| Formula | Symmetry | System | Method | WF [eV] |
|---|---|---|---|---|
| ordered Zr2.5Ti0.5Zn2 (110) surface | P4/mmm, tetragonal | 6.9 Å film | HSE | 4.07 |
| CoCuSn4 (101) surface | P4/mmm, tetragonal | 14.4 Å film | OFR2 | 4.25 |
| Cr2AlC | R3m | (11-20) surface, 7.0 Å film | GGA-PBEsol | 4.09 |
| Hf2Co2Au | P4/mbm | (100) surface, 10.4 Å film | LDA | 4.11 |
| Co2NiSi3 | P-3m1 | (10-10) surface, 13.5 Å film | HSE | 5.03 |
| ZrNbO4 (110) surface | I41md, tetragonal | 7.2 Å film | LDA | 4.38 |
| Ti5Nb (110) surface | Amm2, orthorhombic | 7.8 Å film | MS0 | 3.59 |
| BaAg2AlSe4 | I222 | (001) surface, 12.0 Å film | GGA-PBEsol | 5.59 |
| ordered Ba0.5Ca1.5Ge (110) surface | Pmc21, orthorhombic | 4.3 Å film | optPBE-vdW | 2.57 |
| PtAl4Si (10-10) surface | R-3m, rhombohedral | 4.9 Å film | r²SCAN | 4.20 |
| Ba2Sr7 (0001) surface | P-3m1, trigonal | 12.3 Å film | WC | 0.91 |
| MgScPtAu (110) surface | F-43m, cubic | 6.9 Å film | r²SCAN | 3.93 |